Simulation summary

When the (100) facet of YPd2Si2 in I4/mmm (film 12.3 angstroms in thickness) is calculated with r2SCAN meta-GGA, the nearest-neighbor distance averaged over all atoms is 2.523 Å, the film thickness t from the outermost nuclear positions is 10.63 Å and the minimum distance between any two atoms is 2.311 Å.
We ran HSE03 on the (100) surface of TaGa2Al in I4/mmm (11.4 Å film) and found that its D(E) averaged from about 0.2 eV below to about 0.2 eV above EF is 0.307 states/eV per atom.
We ran HSE06 hybrid DFT on a Cd dopant on a Mg site in Mg2Pd3Sn3 in P63/mcm (1 out of 8) and found that its D(E) averaged from about 0.4 eV below to about 0.4 eV above EF is 0.275 states/eV per atom.
When Ti4Cu9Ag3 in Pm-3m is calculated with MACE-MPA-0 (machine-learned potential), the G_VRH is 38.42 GPa, the isotropic Young's modulus in the Voigt–Reuss–Hill (VRH) scheme is 104.9 GPa, the frequency of the highest optical mode at Γ in the computed cell is 241.5 cm^-1 and the Poisson's ratio νH in the Hill approximation is 0.365.
When the (10-11) facet of KRuO3 in R-3m (film 8.9 angstroms in thickness) is calculated with HSE06 hybrid DFT, the ionization potential is 3.49 eV.
When a Fe dopant on a Ru site (site 1 of 2) in Ba4Ru3O10 in Cmce (1 out of 6) is calculated with HSEsol, the total magnetic moment per cell is 10 Bohr magnetons and the largest single-site spin moment (m_max) is 1.502 Bohr magnetons.
When HfNbCSn in P-3m1 is calculated with r2SCAN+SOC (remark: doubtful: it includes the strain energy of another functional's geometry), the formation energy is -0.69 eV per atom.
When the (100) surface of BaSrCa2Sb2O in I4mm (4.8 Å film) is calculated with r2SCAN meta-GGA, the ionization potential is 2.43 eV.
We ran r2SCAN meta-GGA on a neutral Ni vacancy (site 2 of 3) in Ni5Si in Pmmn (24-site supercell) and found that its average displacement of first-nearest-neighbor atoms away from the defect site is -0.029 Å and its largest displacement of a host atom is 0.091 Å.
We ran HSE06 hybrid DFT on the (100) surface of Rh3BSn in I4/mcm (8.6 Å film) and found that its computed band-gap energy is 0.00 eV.
When a W dopant on a Cu site in chalcostibite copper antimony disulfide in Pnma (1 out of 8) is calculated with r2SCAN+rVV10, the total magnetic moment per cell is 1 Bohr magnetons and the largest single-site spin moment (m_max) is 0.475 Bohr magnetons.
We ran MS-B86bl on ordered Ta0.25Nb0.75Pd2 in Immm and found that its D(E) averaged from about 0.4 eV below to about 0.4 eV above EF is 0.565 states/eV per atom.
We ran DFT (PBEsol) on an As dopant on a Mg site in hexagonal magnesium diboride (1 out of 18) and found that its D(E) averaged from about 0.4 eV below to about 0.4 eV above EF is 0.225 states/eV per atom.
When a neutral Sc vacancy (next to 2 Sb and 4 Te) in Sc5SbTe4 in I4/m (30-atom cell, from the pure elements) is calculated with PET-MAD-S 1.6 (machine-learned potential), the formation enthalpy is 0.77 eV.
When NbVO5 in P-1 is calculated with PET-OMAD-S (machine-learned potential), the cell volume per atom is 12.9 Å³/atom.
We ran r2SCAN meta-GGA on an I dopant on a Se site in Cd2Hg2S3Se in Pm (1 out of 4) and found that its cell length a is 6.024 Å, its lattice constant b is 4.252 Å, its cell parameter along the c axis is 8.505 Å, its doped-site bond distance d_avg, averaged over the 4 nearest neighbours is 3.071 Å and its relative change in mean atomic volume is 2.672 %.
When I substituting for Te (site 1 of 3) in Ta2Mo2Se5Te3 in P3m1 (1 in 9) is calculated with r2SCAN+rVV10, the substitutional energy is -0.36 eV.
We ran DFT (PBEsol) on ZrCoNiZn in F-43m and found that its D(E) averaged from about 0.4 eV below to about 0.4 eV above EF is 0.737 states/eV per atom.
When Lu substituting for Sc (site 1 of 2) in YSc4In2N7 in C2/m (8.33% Lu) is calculated with rev-vdW-DF2, the computed widest DOS gap near the Fermi level EF is 0.863 eV and the computed HOMO-LUMO gap is 0.863 eV.
When the (100) surface of TiPtAuCu in I-4m2 (5.8 Å film) is calculated with r2SCAN+SOC (remark: doubtful: it includes the strain energy of another functional's geometry), the γ_surf is 1.98 J/m^2.
When ordered Mg0.2Cd0.8Te in R3m is calculated with HSE06 hybrid DFT, the computed band-gap energy is 1.72 eV.
When Ni3Fe3Cu2 in Cmmm is calculated with EAM (force field), the G_VRH is 54.76 GPa, the isotropic Young's modulus in the Voigt–Reuss–Hill (VRH) scheme is 144.5 GPa, the frequency of the highest optical mode at Γ in the computed cell is 293.6 cm^-1, the Poisson's ratio νH in the Hill approximation is 0.319, the longitudinal sound speed in the polycrystalline material is 4.926 km/s and the isotropic aggregate VS is 2.539 km/s.
We ran SOGGA on a neutral O interstitial defect in Si7CGe6 in R3 (28-site supercell) (remark: doubtful) and found that its computed widest DOS gap near the Fermi level EF is 0.457 eV.
When CoAg2Cu in P3m1 is calculated with DFT (PBEsol), the D(E) averaged from about 0.4 eV below to about 0.4 eV above EF is 0.595 states/eV per atom, the spin polarization near the Fermi level is -49.29 % and the largest single-site spin moment (m_max) is 1.798 Bohr magnetons.